At the r²SCAN+rVV10 level, the reaction Ru(EtCp)2 → Ru(EtCp)* + EtCp* (Ru(EtCp)2 = bis(ethylcyclopentadienyl)ruthenium) on amorphous Ta2O5 with 4.7×10¹⁴ OH/cm² (1.27 nm² periodic slab model) (remark: one patch of a glass that a learned potential made; the slab has a lower form) shows a length of the new Ru-O bond in the product of 2.15 angstrom and a length of the new C-Ta bond in the product of 2.46 angstrom.

At the r²SCAN+rVV10 level, the reaction O-H* + Ru(EtCp)(dmpd) → O-Ru(EtCp)* + Hdmpd (Ru(EtCp)(dmpd) = (2,4-dimethylpentadienyl)(ethylcyclopentadienyl)ruthenium) on amorphous Al2O3 with 7.2×10¹⁴ OH/cm² (1.11 nm² periodic slab model) (remark: one patch of a glass that a learned potential made; the slab has a lower form) shows a length of the new Ru-O bond in the product of 2.06 angstrom.